Calculated properties

[r2SCAN] Ta4CN (space group C2/m): rms displacement along one axis at 0 K (Ta) = 0.026 Å, rms displacement along one axis at 0 K (C) = 0.048 Å, rms displacement along one axis at 0 K (N) = 0.049 Å
[r2SCAN] ZnTa2O6 (space group P42/mnm): mean on site force constant (Zn) = 115 N/m, mean on site force constant (Ta) = 450 N/m, mean on site force constant (O) = 226 N/m
[r2SCAN] monoclinic La(CN2)Br (space group #11): rms displacement along one axis at 0 K (La) = 0.035 Å, rms displacement along one axis at 0 K (C) = 0.057 Å, rms displacement along one axis at 0 K (N) = 0.062 Å, rms displacement along one axis at 0 K (Br) = 0.045 Å
[r2SCAN] CsB3O5 (space group P212121) (remark: signs depend on the cell's orientation): electrons' part of the Pockels coefficient (r41) = 0.77 pm/V, electrons' part of the Pockels coefficient (r63) = 0.75 pm/V, electrons' part of the Pockels coefficient (r52) = 0.80 pm/V
[HSE06+SOC] tetragonal Ba2Bi2O5 (space group #123): undoped Seebeck coefficient (a, 300 K) = 6 μV/K, undoped Seebeck coefficient (a, 600 K) = 14 μV/K, undoped Seebeck coefficient (a, 900 K) = 18 μV/K, undoped Seebeck coefficient (c, 300 K) = -111 μV/K, undoped Seebeck coefficient (c, 600 K) = -167 μV/K, undoped Seebeck coefficient (c, 900 K) = -196 μV/K
[r2SCAN] Ca2BiO2(AsO4) (space group Cmc21): rms displacement along one axis at 0 K (Ca) = 0.050 Å, rms displacement along one axis at 0 K (Bi) = 0.031 Å, rms displacement along one axis at 0 K (As) = 0.037 Å, rms displacement along one axis at 0 K (O) = 0.061 Å
[r2SCAN] Ca2LaSbO6 (space group P21/c): electron Frohlich coupling = 3.69, electron polaron binding = 201 meV, electron polaron mass = 2.1 m_e, hole Frohlich coupling = 5.69, mean longitudinal polar phonon = 51 meV
[r2SCAN] orthorhombic Pr2ThS5 (space group #62), at 600 K: lattice thermal conductivity (a) = 1.1 W/(m K), lattice thermal conductivity (b) = 1.5 W/(m K), lattice thermal conductivity (c) = 1.3 W/(m K)
[r2SCAN] orthorhombic Rb2Co3S4 (space group #72): volume = 22.8 Å³ per atom
[r2SCAN+U and HSE06] hexagonal BaSr3Mn4O12 (space group #187): largest shear thickness coupling k2 = 0.1 %, largest clamped film e31f = 0.17 C/m², largest harvesting figure = 0.2 GPa
[r2SCAN+SOC] cubic Laves phase Au2Bi, hole-type charge carriers (remark: The undoped crystal's own electrons and holes change the coefficient by 10 μV/K or more up to 10²¹ per cm³ at 300 K, up to 10²¹ at 600 K and up to 10²¹ at 900 K, and the second set's often at heavier doping and lower temperature too. Those values, of which some even have their sign reversed, hang on the overlap, and on giving electrons and holes the same relaxation time. r2SCAN can close a real gap): Seebeck coefficient at 900 K (doping 1e+18 per cm³) = -4 μV/K, Seebeck coefficient at 900 K (doping 1e+19 per cm³) = -4 μV/K, Seebeck coefficient at 900 K (doping 1e+20 per cm³) = -3 μV/K, Seebeck coefficient at 900 K (doping 1e+21 per cm³) = -2 μV/K
[r2SCAN] hexagonal Ba4Al5 (space group #194): rms displacement along one axis at 298 K (Ba) = 0.119 Å, rms displacement along one axis at 298 K (Al) = 0.109 Å